First-principles data

r2SCAN meta-GGA predicts that the recoil ejection of HfF from the surface of initially bare monoclinic HfO2(-111), then modified (added HF: 0.8 per nm²) (kick along the outward normal to the group HfF as a whole with ligands that it shared with its neighbours, which has 6 Hf-O and 1 F-Hf bonds to the surface and whose Hf lies 1.71 Å below the highest atom, 1.31 nm² cell at 0 K) has a mean Hf-O bond length between it and the substrate before the kick of 2.17 Å, a bond length d_F–Hf to the substrate before the impulse of 2.14 Å, a d(Hf-F) within the group, prior to the kick of 2.15 Å, a net Bader (AIM) charge on the group in the pre-recoil state of 1.93 e, a net Bader charge of the kicked hafnium atom prior to recoil of 2.69 e and an average Bader charge on the bonded Hf neighbours prior to recoil of 2.65 e.